Calculations on a neutral C-on-Al antisite in Zr5Al2C3 (C2/m) (30-atom cell) with r2SCAN yield a density of states within about 0.4 eV of the Fermi level of 0.323 states/eV per atom.

Calculations on trigonal zinc silicon nitride (P3m1, No. 156) ((0001) biaxial strain ε$_∥$ = +3.6%, ordered-cell indexing) with mBJ yield a theoretical widest gap near the Fermi level of 0.960 eV and a theoretical gap between filled and empty levels of 0.960 eV.